Calculated properties

gas-phase oxidative addition Cu(hfac) + CH3CH2I → Cu(C2H5)(hfac)I, hfac: hexafluoroacetylacetonate / ωB97M-V//ωB97X-D3(BJ) / κ_Eckart (highest TS, 100 °C) 1 / κ_Eckart (highest TS, 200 °C) 1 / κ_Eckart (highest TS, 300 °C) 1 / κ_Eckart (highest TS, 400 °C) 1
gas-phase protolysis Cu(acac)2 + HN(CH3)2 → Cu(N(CH3)2)(acac) + Hacac, Hacac: acetylacetone (enol), acac: acetylacetonate / ωB97M-V//ωB97X-D3(BJ) / κ_Eckart (highest TS, 100 °C) 1 / κ_Eckart (highest TS, 200 °C) 1 / κ_Eckart (highest TS, 300 °C) 1 / κ_Eckart (highest TS, 400 °C) 1